Computed values

1. Ga3AlP2NAs (Pm): MS2 (remark: doubtful: it includes the strain energy of another functional's geometry) formation energy per atom -0.33 eV per atom
2. Ca<sub>2</sub>MgAu intermetallic (P4/mmm, #123): HSE06 hybrid DFT (remark: doubtful: it includes the strain energy of another functional's geometry) formation energy per atom -0.39 eV per atom
3. niobium molybdenum selenide (NbMoSe<sub>4</sub>) (Pmma, #51): optB88-vdW formation energy per atom -0.80 eV per atom
4. Mg2La2BiSbO (Cmcm): r2SCAN meta-GGA formation energy per atom -1.45 eV per atom